First-principles data

Within RPBE on rescaled r2SCAN geometries, cleavage along a (111) plane doped with Sb at Al sites in cubic Al (space group Fm-3m) (Sb coverage 3.63 atoms nm⁻² or 1 per 4 primitive 1×1 cells, no net cell charge, cleavage through a 2.30 Å interlayer gap) (remark: not checked against measurements) is found to have a relaxed W_sep (total for the two surfaces) of 0.813 J m⁻². Cleavage along the (211) plane of cubic Si (space group Fd-3m) (cleaved through an atomic plane, its atoms divided between the two surfaces) was studied in r²SCAN (remark: not checked against measurements; may depend on the slab's thickness; the slab may have begun to change phase, so it may depend on the thickness), where its work of cleavage into two relaxed (1×1) surfaces equals 3.33 J m⁻². Cleavage along the (111) plane of cubic Al3Sc (space group Pm-3m) (L12 structure, cut between atomic planes 2.36 Å apart, with Al and Sc outermost on both sides) was studied in r2SCAN+rVV10 on r2SCAN geometries (remark: not checked against measurements), where its work of cleavage into two relaxed (1×1) surfaces equals 3.03 J m⁻², its ideal work of separation W_sep to create two unrelaxed surfaces equals 3.15 J m⁻² and its critical stress σ_c for rigid cleavage, estimated at the r²SCAN peak-stress opening equals 19.6 GPa. Within r2SCAN+rVV10 on r2SCAN geometries, cleavage through a sheet of interstitial H in the (111) plane of Cu (space group Fm-3m) (4.52 H per nm² or 1 per 4 primitive cells of the plane, neutral cell, cut between atomic planes 2.06 Å apart) (remark: not checked against measurements) is found to have a relaxed W_sep (total for the two surfaces) of 3.15 J m⁻². Cleavage on the (01-12) plane of AlN (space group P63mc) (wurtzite structure, a corrugated cut whose sides interlock by 0.61 Å, with N outermost on both sides) was studied in HSE06 on r2SCAN geometries (remark: not checked against measurements; may depend on the slab's thickness), where its work of cleavage into two relaxed (1×1) surfaces equals 7.54 J m⁻². Within r2SCAN+rVV10 on r2SCAN geometries, cleavage on the (100) plane of Ir (space group Fm-3m) (cut between atomic planes 1.92 Å apart) (remark: not checked against measurements) is found to have a work of cleavage into two relaxed (1×1) surfaces of 7.21 J m⁻², an ideal work of separation W_sep to create two unrelaxed surfaces of 7.52 J m⁻² and a critical stress σ_c for rigid cleavage, estimated at the r²SCAN peak-stress opening of 51.0 GPa. Cleavage on the (110) plane of AuAl2 (space group Fm-3m) (fluorite-type structure, cut between atomic planes 2.12 Å apart, with Au and Al outermost on both sides) was studied in r2SCAN+rVV10 on r2SCAN geometries (remark: not checked against measurements), where its work of cleavage into two relaxed (1×1) surfaces equals 3.01 J m⁻², its ideal work of separation W_sep to create two unrelaxed surfaces equals 3.03 J m⁻² and its critical stress σ_c for rigid cleavage, estimated at the r²SCAN peak-stress opening equals 19.5 GPa. Within GGA-PBEsol, the L12 Al3Sc(111) / about 5 Å of melt-quenched TaN / L12 Al3Sc(111) junction (lowest in energy of 3 small cells sampled, bottom-to-top listing, close-packed rows in parallel, both electrodes aligned) (remark: the same calculation in r2SCAN missed its lab check; a learned potential made the glass; the film has reacted with the leads; the parted faces rebuild) is found to have a relaxed W_sep at the weakest rigid cut of 2.48 J m⁻². Cleavage on the (100) plane of Ag (space group Fm-3m) (cut between atomic planes 2.05 Å apart) was studied in r²SCAN (remark: not checked against measurements), where its work of cleavage into two relaxed (1×1) surfaces equals 2.02 J m⁻², its ideal work of separation W_sep to create two unrelaxed surfaces equals 2.03 J m⁻², its maximum traction under rigid separation equals 12.5 GPa, its separation δ at maximum traction equals 0.6 angstrom and its ideal work of separation per severed bond (no relaxation) equals 0.27 eV. Within PBEsol on rescaled r2SCAN geometries, cleavage along the (311) plane of cubic TiC (space group Fm-3m) (cleaved between atomic layers 0.65 Å apart, one surface C-terminated and the other Ti-terminated) (remark: not checked against measurements; may be of another magnetic state; may depend on the slab's thickness) is found to have a work of cleavage into two relaxed (1×1) surfaces of 6.44 J m⁻². Within PBEsol on rescaled r2SCAN geometries, cleavage on the (211) plane of MgO (space group Fm-3m) (cut between atomic planes 0.86 Å apart, with Mg and O outermost on both sides) (remark: not checked against measurements) is found to have a work of cleavage into two relaxed (1×1) surfaces of 5.89 J m⁻², an ideal work of separation W_sep to create two unrelaxed surfaces of 8.20 J m⁻² and a critical stress σ_c for rigid cleavage, estimated at the r²SCAN peak-stress opening of 45.6 GPa. Cleavage along the (100) plane of monoclinic Ga2O3 (space group C2/m) (β-Ga2O3 structure, b < c < a, β = 104°, cleaved between atomic layers 1.83 Å apart, both surfaces O-terminated) was studied in PBEsol on rescaled r2SCAN geometries (remark: not checked against measurements), where its work of cleavage into two relaxed (1×1) surfaces equals 1.197 J m⁻², its ideal work of separation W_sep to create two unrelaxed surfaces equals 1.637 J m⁻² and its critical stress σ_c for rigid cleavage, estimated at the r²SCAN peak-stress opening equals 15.4 GPa. Within HSE06 on r2SCAN geometries, cleavage along the (211) plane of cubic NaCl (space group Fm-3m) (both surfaces Na–Cl terminated, initial interplanar distance 1.14 Å at the cleavage plane) (remark: not checked against measurements) is found to have a work of cleavage into two relaxed (1×1) surfaces of 0.905 J m⁻². Within r2SCAN on rescaled PBEsol geometries, cleavage along a (0001) plane doped with Cd at Co sites in hexagonal Co (space group P63/mmc) (Cd coverage 4.78 atoms nm⁻² or 1 per 4 primitive 1×1 cells, no net cell charge, cleavage through a 1.98 Å interlayer gap) (remark: not checked against measurements) is found to have a relaxed W_sep (total for the two surfaces) of 2.78 J m⁻². Cleavage through a sheet of Ca on Ru sites in the (0001) plane of Ru (space group P63/mmc) (3.95 Ca per nm² or 1 per 4 primitive cells of the plane, neutral cell, cut between atomic planes 2.13 Å apart) was studied in RPBE on rescaled r2SCAN geometries (remark: not checked against measurements), where its relaxed W_sep (total for the two surfaces) equals 2.75 J m⁻². Within r²SCAN, cleavage along a (111) plane doped with Sn at Au sites in cubic Au (space group Fm-3m) (Sn coverage 3.39 atoms nm⁻² or 1 per 4 primitive 1×1 cells, no net cell charge, cleavage through a 2.38 Å interlayer gap) (remark: not checked against measurements) is found to have a relaxed W_sep (total for the two surfaces) of 1.373 J m⁻². Cleavage along the (110) plane of tetragonal WSi2 (space group I4/mmm) (C11b phase, cleavage at an interlayer spacing of 2.27 Å, mixed W/Si termination on both faces) was studied in PBEsol on rescaled r2SCAN geometries (remark: not checked against measurements), where its work of cleavage into two relaxed (1×1) surfaces equals 5.12 J m⁻², its ideal work of separation W_sep to create two unrelaxed surfaces equals 5.39 J m⁻² and its critical stress σ_c for rigid cleavage, estimated at the r²SCAN peak-stress opening equals 39.9 GPa. Cleavage along the (110) plane of cubic AlAs (space group F-43m) (both surfaces Al–As terminated, initial interplanar distance 2.01 Å at the cleavage plane) was studied in HSE06 on r2SCAN geometries (remark: not checked against measurements), where its work of cleavage into two relaxed (1×1) surfaces equals 1.624 J m⁻². Cleavage along the (11-20) plane of hexagonal WC (space group P-6m2) (WC prototype, cleavage across a 1.46 Å interplanar gap, each surface terminated by both W and C) was studied in r²SCAN (remark: not checked against measurements; r2SCAN probably overstates the clean faces' magnetism), where its work of cleavage into two relaxed (1×1) surfaces equals 8.08 J m⁻², its ideal work of separation W_sep to create two unrelaxed surfaces equals 9.20 J m⁻², its maximum traction under rigid separation equals 70.8 GPa, its separation δ at maximum traction equals 0.55 angstrom and its ideal work of separation per severed bond (no relaxation) equals 2.05 eV. Within PBEsol on rescaled r2SCAN geometries, cleavage along the (110) plane of cubic BaF2 (space group Fm-3m) (CaF2 prototype, layer spacing at the cut 2.19 Å, each side ending in a mixed Ba/F plane) (remark: not checked against measurements) is found to have a work of cleavage into two relaxed (1×1) surfaces of 0.905 J m⁻², an ideal work of separation W_sep to create two unrelaxed surfaces of 1.063 J m⁻² and a critical stress σ_c for rigid cleavage, estimated at the r²SCAN peak-stress opening of 7.14 GPa. Cleavage along the (110) plane of cubic ZrC (space group Fm-3m) (for a stepped cleave in a cell measuring 4.71 by 6.66 Å) was studied in PBEsol on rescaled r2SCAN geometries (remark: not checked against measurements), where its relaxed cleavage energy (sum over both faces, most stable structure found in r2SCAN) equals 5.47 J m⁻². Within PBEsol on rescaled r2SCAN geometries, cleavage on the (100) plane of SrTiO3 (space group Pm-3m) (cubic perovskite structure, cut between atomic planes 1.95 Å apart, with Sr and O outermost on one side and Ti and O on the other) (remark: not checked against measurements; in r2SCAN the structure is unstable, or nearly so, even before it's strained; may depend on the slab's thickness) is found to have a work of cleavage into two relaxed (1×1) surfaces of 2.28 J m⁻² and an ideal work of separation W_sep to create two unrelaxed surfaces of 2.68 J m⁻². Within r²SCAN, cleavage along the (101) plane of tetragonal MoSi2 (space group I4/mmm) (C11b structure, cleaved between layers 0.98 Å apart, both surfaces Si-terminated) (remark: not checked against measurements) is found to have a work of cleavage into two relaxed (1×1) surfaces of 4.66 J m⁻², an ideal work of separation W_sep to create two unrelaxed surfaces of 5.00 J m⁻², a maximum traction under rigid separation of 39.3 GPa, a separation δ at maximum traction of 0.56 angstrom and an ideal work of separation per severed bond (no relaxation) of 0.60 eV. Cleavage along the (001) plane of tetragonal TiAl (space group P4/mmm) (Strukturbericht L1_0, initial layer spacing d = 2.03 Å across the cut, half-crystals ending in Ti and Al respectively) was studied in RPBE on rescaled r2SCAN geometries (remark: not checked against measurements; may be of another magnetic state), where its work of cleavage into two relaxed (1×1) surfaces equals 3.98 J m⁻², its ideal work of separation W_sep to create two unrelaxed surfaces equals 4.07 J m⁻² and its critical stress σ_c for rigid cleavage, estimated at the r²SCAN peak-stress opening equals 21.2 GPa. Within RPBE on rescaled r2SCAN geometries, cleavage on the (10-10) plane of TaN (space group P-6m2) (WC-type structure, cut between atomic planes 1.70 Å apart, with N outermost on one side and Ta on the other) (remark: not checked against measurements) is found to have a work of cleavage into two relaxed (1×1) surfaces of 2.94 J m⁻², an ideal work of separation W_sep to create two unrelaxed surfaces of 5.71 J m⁻² and a critical stress σ_c for rigid cleavage, estimated at the r²SCAN peak-stress opening of 55.2 GPa. Within r2SCAN+rVV10 on r2SCAN geometries, cleavage along the (001) plane of tetragonal NbAl3 (space group I4/mmm) (D022 structure, cut between atomic planes 2.14 Å apart, with Al outermost on one side and Nb and Al on the other) (remark: not checked against measurements; may depend on the slab's thickness) is found to have a work of cleavage into two relaxed (1×1) surfaces of 4.90 J m⁻². Cleavage along the (110) plane of cubic TiN (space group Fm-3m) (both surfaces Ti–N terminated, initial interplanar distance 1.50 Å at the cleavage plane) was studied in r²SCAN (remark: not checked against measurements; r2SCAN probably overstates the clean faces' magnetism), where its work of cleavage into two relaxed (1×1) surfaces equals 5.96 J m⁻², its ideal work of separation W_sep to create two unrelaxed surfaces equals 6.62 J m⁻², its maximum traction under rigid separation equals 47.1 GPa, its separation δ at maximum traction equals 0.54 angstrom and its ideal work of separation per severed bond (no relaxation) equals 1.31 eV. Cleavage along the (110) plane of cubic TaC (space group Fm-3m) (for a stepped cleave in a cell measuring 4.46 by 6.31 Å) was studied in PBEsol on rescaled r2SCAN geometries (remark: not checked against measurements; may be of another magnetic state; may depend on the slab's thickness), where its relaxed cleavage energy (sum over both faces, most stable structure found in r2SCAN) equals 5.51 J m⁻². Within r2SCAN+rVV10 on r2SCAN geometries, cleavage along the (211) plane of cubic NbC (space group Fm-3m) (a cut that shares one atomic plane's atoms between the two sides, with C outermost on one side and Nb on the other) (remark: not checked against measurements; may depend on the slab's thickness; r2SCAN probably overstates the clean faces' magnetism) is found to have a work of cleavage into two relaxed (1×1) surfaces of 6.42 J m⁻². Cleavage along a (111) plane doped with Al at Rh sites in cubic Rh (space group Fm-3m) (Al coverage 4.0 atoms nm⁻² or 1 per 4 primitive 1×1 cells, no net cell charge, cleavage through a 2.19 Å interlayer gap) was studied in r2SCAN+rVV10 on r2SCAN geometries (remark: not checked against measurements), where its relaxed W_sep (total for the two surfaces) equals 5.21 J m⁻². Cleavage on the (110) plane of GaP (space group F-43m) (cut between atomic planes 1.93 Å apart, with Ga and P outermost on both sides) was studied in r²SCAN (remark: not checked against measurements), where its work of cleavage into two relaxed (1×1) surfaces equals 1.829 J m⁻², its ideal work of separation W_sep to create two unrelaxed surfaces equals 2.95 J m⁻², its maximum traction under rigid separation equals 19.8 GPa, its separation δ at maximum traction equals 0.6 angstrom and its ideal work of separation per severed bond (no relaxation) equals 1.94 eV. Cleavage along the (100) plane of cubic RuAl (space group Pm-3m) (cut between atomic planes 1.49 Å apart, with Ru outermost on one side and Al on the other, reconstructed in a cell of 4.22 × 4.22 Å) was studied in RPBE on rescaled r2SCAN geometries (remark: not checked against measurements; may be of another magnetic state), where its relaxed cleavage energy (sum over both faces, most stable structure found in r2SCAN) equals 4.84 J m⁻².